HSE06 predicts that a Si atom (bonded to 4 O at 1.60 to 1.63 Å; 7.9 Å into the amorphous SiO2 from the interface) in a stack of SiO2 film on the Si(001) substrate in model 4 (remark: one small model of the interface) has an intrinsic-atomic-orbital (IAO) charge of Si (ground state) of 1.84 e.